DFT results

According to r2SCAN on r2SCAN+rVV10 geometries, Hf-for-Ti substitution at the (100) 180° domain wall of tetragonal PbTiO$_3$ (with a and b clamped to SrTiO3, charge 0, defect at (0.5, 0.5, 0.5) of the non-polar parent's cell, one defect per 65 Å² of wall, wall moving held flat) (remark: not checked against measurements) has a barrier for the wall to step through the defect (easier direction) of 0.219 eV, a barrier for the wall to step through the defect (harder direction) of 0.219 eV, a highest overall climb for the wall to pass the defect (easier direction) of 0.414 eV, a highest overall climb for the wall to pass the defect (harder direction) of 0.414 eV and a barrier for the same area of wall without the defect of 0.331 eV.
At the r2SCAN on r2SCAN+rVV10 geometries level, Ta_Al at the 180° (11$\bar{2}$0) domain wall in wurtzite AlN (the armchair inversion boundary, charge +2, one defect per 107 Å² of wall, wall moving held flat) (remark: not checked against measurements; uncorrected for its images' field, which can attract the wall) shows a barrier for the wall to step through the defect (easier direction) of 1.656 eV, a barrier for the wall to step through the defect (harder direction) of 1.656 eV, a highest overall climb for the wall to pass the defect (easier direction) of 2.074 eV and a highest overall climb for the wall to pass the defect (harder direction) of 2.074 eV.
According to HSE06 on r2SCAN+rVV10 geometries, Nd_Li at the 180° (11$\bar{2}$0) DW in R3c-LiNbO$_3$ (the Y wall, charge +2, defect at (0.25, 0.25, 0.25) of the non-polar parent's rhombohedral cell, one defect per 82 Å² of wall) (remark: not checked against measurements; uncorrected for its images' field, which can attract the wall) has a barrier for the wall to step through the defect (easier direction) of 0.015 eV, a barrier for the wall to step through the defect (harder direction) of 0.035 eV, a highest overall climb for the wall to pass the defect (easier direction) of 0.277 eV and a highest overall climb for the wall to pass the defect (harder direction) of 0.277 eV.
According to HSE06 on r2SCAN+rVV10 geometries, a 180° domain wall on (21$\bar{3}$0) in wurtzite-type GaN containing a N vacancy (an IDB* with a kink every 2½ cells, whose step moves those kinks, charge +1, one defect per 87 Å² of wall) (remark: not checked against measurements; uncorrected for its images' field, which can attract the wall) has a barrier for the wall to step through the defect (easier direction) of 0.755 eV, a barrier for the wall to step through the defect (harder direction) of 0.755 eV, a highest overall climb for the wall to pass the defect (easier direction) of 1.420 eV and a highest overall climb for the wall to pass the defect (harder direction) of 1.422 eV.
According to PBEsol on r2SCAN+rVV10 geometries, C_N at the 180° (10$\bar{1}$0) domain wall in wurtzite AlN (the zigzag inversion boundary IDB*, at +2% biaxial strain across the polar axis, charge -1, one defect per 93 Å² of wall, wall moving held flat) (remark: not checked against measurements; uncorrected for its images' field, which can attract the wall) has a barrier for the wall to step through the defect (easier direction) of 2.161 eV, a barrier for the wall to step through the defect (harder direction) of 2.188 eV, a highest overall climb for the wall to pass the defect (easier direction) of 2.336 eV and a highest overall climb for the wall to pass the defect (harder direction) of 2.356 eV.
According to r2SCAN+rVV10, Al-for-Ti substitution at the (100) 180° domain wall of tetragonal BaTiO$_3$ (with a and b clamped to SrTiO3, charge -1, defect at (0.5, 0.5, 0.5) of the non-polar parent's cell, one defect per 65 Å² of wall, wall moving held flat) (remark: not checked against measurements; uncorrected for its images' field, which can attract the wall) has a barrier for the wall to step through the defect (easier direction) of 0.184 eV, a barrier for the wall to step through the defect (harder direction) of 0.184 eV, a highest overall climb for the wall to pass the defect (easier direction) of 0.304 eV and a highest overall climb for the wall to pass the defect (harder direction) of 0.304 eV.
At the LDA on r2SCAN+rVV10 geometries level, Ti in place of Al at the 180° domain wall on (21-30) in wurtzite AlN (an IDB* with a kink every 2½ cells, whose step moves those kinks, charge +1, one defect per 82 Å² of wall) (remark: not checked against measurements; uncorrected for its images' field, which can attract the wall) shows a barrier for the wall to step through the defect (easier direction) of 0.754 eV, a barrier for the wall to step through the defect (harder direction) of 0.755 eV, a highest overall climb for the wall to pass the defect (easier direction) of 1.074 eV and a highest overall climb for the wall to pass the defect (harder direction) of 1.109 eV.
According to HSE06 on r2SCAN+rVV10 geometries, Fe-for-Ti substitution at the (100) 180° domain wall of tetragonal PbTiO$_3$ (with a and b clamped to SrTiO3, charge -1, defect at (0.5, 0.5, 0.5) of the non-polar parent's cell, one defect per 65 Å² of wall, wall moving held flat) (remark: not checked against measurements; uncorrected for its images' field, which can attract the wall; may not be converged with the cell's length) has a barrier for the wall to step through the defect (easier direction) of 0.270 eV, a barrier for the wall to step through the defect (harder direction) of 0.272 eV, a highest overall climb for the wall to pass the defect (easier direction) of 0.479 eV and a highest overall climb for the wall to pass the defect (harder direction) of 0.481 eV.
At the PBEsol on r2SCAN+rVV10 geometries level, Gd substituting for Hf paired with an O vacancy at the 180° domain wall on (010) in polar orthorhombic (Pca2₁) HfO$_2$ (with the tetragonal pattern reversed and the polar layers in register, which is locally Pbca, charge +1, defect at (0, 0, 0) and (0.25, -0.25, -0.25) of the non-polar parent's cell, 3-fold O site, one defect per 53 Å² of wall, wall moving with oxygen crossing the cation plane) (remark: not checked against measurements; the defect partly reverses its neighbours; the defect changes its form as the wall passes; a layer can be half reversed, so the wall's places are only nominal; the defect's form is only metastable; a lower path may be missing; uncorrected for its images' field, which can attract the wall) shows a barrier for the wall to step through the defect (easier direction) of 1.003 eV, a barrier for the wall to step through the defect (harder direction) of 1.204 eV, a highest overall climb for the wall to pass the defect (easier direction) of 1.228 eV and a highest overall climb for the wall to pass the defect (harder direction) of 1.421 eV.
At the r2SCAN+rVV10 level, O-bound H⁺ at the 180° DW on (010) in o-HfO$_2$ (Pca2_1) (with the tetragonal pattern reversed and the polar layers in register, which is locally Pbca, charge +1, defect at (0.25, 0.75, 0.25) of the non-polar parent's cell, 3-fold O site, one defect per 53 Å² of wall, wall moving with oxygen crossing the cation plane) (remark: not checked against measurements; uncorrected for its images' field, which can attract the wall) shows a barrier for the wall to step through the defect (easier direction) of 0.797 eV, a barrier for the wall to step through the defect (harder direction) of 0.836 eV, a highest overall climb for the wall to pass the defect (easier direction) of 0.929 eV and a highest overall climb for the wall to pass the defect (harder direction) of 0.942 eV.
At the PBEsol on r2SCAN+rVV10 geometries level, Mg_Zn–V_O pair at the 180° (21$\bar{3}$0) DW in wurtzite-phase ZnO (an IDB* with a kink every 2½ cells, whose step moves those kinks, charge 0, defect at (0.333, 0.667, 0) and (0.333, 0.667, -0.5) of the non-polar parent's cell, one defect per 89 Å² of wall) (remark: not checked against measurements) shows a barrier for the wall to step through the defect (easier direction) of 0.148 eV, a barrier for the wall to step through the defect (harder direction) of 0.409 eV, a highest overall climb for the wall to pass the defect (easier direction) of 0.576 eV, a highest overall climb for the wall to pass the defect (harder direction) of 1.011 eV and a barrier for the same area of wall without the defect of 0.482 eV.
At the LDA on r2SCAN+rVV10 geometries level, 180° domain wall on (100) in ferroelectric orthorhombic Pca2_1 Hf$_{0.5}$Zr$_{0.5}$O$_2$ with Hf substituted for Zr at the wall (with the tetragonal pattern kept and the polar layers in register, cations ordered in planes that alternate along c, charge 0, defect at (0.5, 0, 0.5) of the non-polar parent's cell, one defect per 51 Å² of wall, wall moving with oxygen staying in its cation tetrahedron) (remark: not checked against measurements; the fixed cell favours places midway through a step; depends on the cell's width) shows a barrier for the wall to step through the defect (easier direction) of 0.312 eV, a barrier for the wall to step through the defect (harder direction) of 0.312 eV, a highest overall climb for the wall to pass the defect (easier direction) of 0.312 eV and a highest overall climb for the wall to pass the defect (harder direction) of 0.312 eV.